According to r2SCAN+rVV10, the V_Mo[0] defect in NiCoMo2 [P4/mmm, #123] (32-atom supercell) has a density of electronic states g(E) within roughly 0.4 eV on either side of the Fermi level of 0.791 states/eV per atom, a near-EF spin polarization of 7.48 %, a total magnetization of the cell of 7.35 μB and a highest spin moment of any atom of 1.392 μB.

At the DFT (PBEsol) level, the Ta_V defect (site 1 of 3) in Cr4V3 [R3m, #160] (1/12 substitution) shows a density of electronic states g(E) within roughly 0.4 eV on either side of the Fermi level of 0.826 states/eV per atom.

At the DFT (PBEsol) level, the V_Ge[0] defect in IrTi6Ge2 [P-62m, #189] (27-atom supercell) shows a density of electronic states g(E) within roughly 0.4 eV on either side of the Fermi level of 1.169 states/eV per atom.

At the HSE06 hybrid DFT level, Ta5TiIn2 [I4/mmm] shows a density of electronic states g(E) within roughly 0.4 eV on either side of the Fermi level of 0.505 states/eV per atom and an energy relative to the composition-weighted average of Ti3In and Ta3In in their P4/mmm forms of 60.26 meV per atom.